First-principles data

1. Pt₈Zn₂Al (C2/m): r2SCAN Drude plasma energy ħΩ_p 3.45 eV, root mean square (RMS) electron velocity on the Fermi surface 2.90 ×10⁵ m/s, bulk resistivity × electron mean free path 15.3 ×10⁻¹⁶ Ω m², lowest plasma frequency ωp 3.24 eV, maximum plasma frequency 3.72 eV, figure of merit ρλ along the optimal transport axis 13.5 ×10⁻¹⁶ Ω m²
2. ZrFe₄P₁₂ (Im3̄): r2SCAN PDOS(EF) of zirconium 4d orbitals per eV per atom of Zr 0.48, PDOS(EF) of iron 3d orbitals per eV per atom of Fe 0.084, PDOS(EF) of phosphorus 3p orbitals per eV per atom of P 0.026
3. CaIn₄Bi₂ (P2₁/c): r2SCAN+rVV10 DOS at EF with SOC 0.37 per eV per atom
4. Pd2ZnAl6 (C2/m): r2SCAN shortest Al–Al distance 2.70 angstrom, NN Pd–Al separation 2.72 angstrom, NN Zn–Al separation 2.75 angstrom
5. ScIn₃F₆ (I4/m): r2SCAN average net Bader charge per Sc atom 2.23 e, average net Bader charge per In atom 0.93 e, average net Bader charge per F atom -0.84 e
6. CaSn(AsO₄)₂ (C2/m): r2SCAN cell volume per atom 14 Å³/atom
7. NiAuZn₃ (P2₁/m): r2SCAN reflectivity at 450 nm 60 %, reflectivity at 550 nm 57 %, reflectivity at 633 nm 60 %, reflectivity at 650 nm 61 %
8. C₉H₆INO (P2₁/c): r2SCAN+rVV10 average net Bader charge per C atom 0.06 e, average net Bader charge per H atom 0.08 e, average net Bader charge per O atom -0.62 e, average net Bader charge per N atom -0.66 e, average net Bader charge per I atom 0.24 e
9. MoO(AsO4) (P4/n): r2SCAN+U+rVV10 distance to the convex hull 0.0 meV/atom, D_calc 5.02 g/cm³
10. RbBC₄N₄ (I4₁/a): r2SCAN size of the B NMR quadrupolar coupling CQ 0.019 MHz, highest pure quadrupole resonance frequency of boron 0.010 MHz, zz component of the C electric-field-gradient tensor in its principal axis system -4.88 ×10²¹ V/m², C-site field-gradient asymmetry parameter 0.04, zz component of the N electric-field-gradient tensor in its principal axis system -8.76 ×10²¹ V/m², N-site field-gradient asymmetry parameter 0.02
11. MgZrIrIn (F4̄3m): r2SCAN ratio of bulk modulus to shear modulus 2.57, P-wave velocity VP 4.67 km s⁻¹, vt 2.36 km s⁻¹, Debye-averaged speed of sound 2.65 km s⁻¹, θ_Debye 301 K, amorphous limit of the lattice thermal conductivity 0.76 W/(m·K)
12. ZnMn₂Se₄ (Fd3̄m): r2SCAN density of states at the Fermi energy 0.39 per eV per atom
13. Y₆AgZn₅ (Cmmm): r2SCAN bulk modulus K 66 GPa
14. Ce₃Pb₂Sn₅ (Cmmm): r2SCAN DOS at EF with SOC 0.59 per eV per atom
15. Cs₃InCl₄ (Cmcm): r2SCAN r²SCAN energy gap without spin-orbit interaction 3.54 eV
16. Hf₂TiFe₂Pd₂As₄ (Pm): r2SCAN Ti-site μ_spin magnitude (incl. SOC) 0.24 Bohr magnetons, Fe-site μ_spin magnitude (incl. SOC) 2.47 Bohr magnetons, spin contribution to the total magnetic moment with SOC 4.11 μB per formula unit
17. Ba3CaRu2O9 (P-3m1): r2SCAN magnetic moment 0.0 μB per atom
18. half-Heusler HfRhBi: r2SCAN shifted to the HSE06 gap refractive index extrapolated to infinite wavelength 4.17, high-frequency dielectric constant ε∞ 17.4, real part of the complex refractive index at 589 nm 4.69, photon energy hν at the 1 per micron onset of direct absorption 0.79 eV, calculated absorption threshold measured from the band-gap energy 0.04 eV, photon energy hν at the 10 per micron onset of direct absorption 1.78 eV
19. NaBrCl₃ (P1): r2SCAN+rVV10 hole effective mass along [100] 0.91 m₀, hole effective mass at 10° from the normal to the ac plane 33 m₀
20. Am₂Sn₂O₇ (Fd3̄m): r2SCAN NN Sn–O separation 2.07 angstrom, NN Am–O separation 2.29 angstrom
21. Ti₆RhGa (Amm2): r2SCAN number of electrons in occupied 4p states per Ga atom 2.9, occupied Ga 4p band centre relative to EF -2.50 eV
22. W₂MoCr (P4/mmm): r2SCAN average net Bader charge per W atom -0.15 e, average net Bader charge per Mo atom 0.02 e, average net Bader charge per Cr atom 0.27 e
23. Li2PbMg3O6 (C2/m): r2SCAN shifted to the HSE06 gap refractive index extrapolated to infinite wavelength 1.89, high-frequency dielectric constant ε∞ 3.59, real part of the complex refractive index at 589 nm 1.94, birefringence in the long-wavelength limit 0.059, Δn at 589 nm 0.067, Vd 24
24. Pd₅Ag₄ (I4/mmm): r2SCAN cell volume per atom 16 Å³/atom
25. TiNbCu₄ (Immm): r2SCAN absorption cross section per particle volume (C_abs/V) for a small sphere immersed in water, 400 to 700 nm 12 μm²/μm³, absorption cross section per particle volume (C_abs/V) for a small sphere immersed in water, 700 to 1350 nm 3.0 μm²/μm³
26. Mn₄Co₃Pt (Pmmm): r2SCAN absorptive part of the interband relative permittivity at 3 eV 22, absorptive part of the interband relative permittivity at 5 eV 7.1
27. BaSe3 (Pc): r2SCAN+rVV10 second-order elastic constant C46 3.5 GPa
28. Y₃Zn₄Al₇ (C2/m): r2SCAN density of states at the Fermi energy 0.38 per eV per atom
29. Ba₂PdGaAl₆ (R3̄m): r2SCAN reflectivity at 450 nm 63 %, reflectivity at 550 nm 60 %, reflectivity at 633 nm 55 %, reflectivity at 650 nm 54 %
30. KSnO(AsO₄) (Pna2₁): r2SCAN shifted to the HSE06 gap photon energy hν at the 1 per micron onset of direct absorption 4.94 eV, calculated absorption threshold measured from the band-gap energy 0.67 eV, photon energy hν at the 10 per micron onset of direct absorption 5.85 eV, α_direct at λ = 589 nm 0.00 per μm, limiting efficiency of a 0.5-micrometre-thick solar cell based on the direct absorption spectrum 0.0 %
31. Hf3Zr3GaSb2 (P-62m): r2SCAN DOS at EF with SOC 0.31 per eV per atom
32. La2Co3ZnGe4 (P-4m2): r2SCAN size of the Zn NMR quadrupolar coupling CQ 4.03 MHz, highest pure quadrupole resonance frequency of zinc 1.21 MHz